Calculated properties

Formula	Symmetry	System	Functional	Remark	Isotropic ¹⁷⁷Hf hyperfine coupling a [MHz]	Axial ¹⁷⁷Hf hyperfine coupling b (A∥ = a + 2b) [MHz]
monoclinic HfO2	P21/c	nearest-neighbor N_i–N_i pair, charge -1, spin 1/2, about Ci symmetry, nucleus: Hf with 7 O at 2.04 to 2.28 Å and 1 N at 2.43 Å, 2.43 Å from the atom with the most spin, mean of 2 alike	PBEsol on HSE06 geometries	hardly checked against measurements for such a metal; the orbital term is left out, and may be large; the isotropic part lacks core polarization	24.5	2.94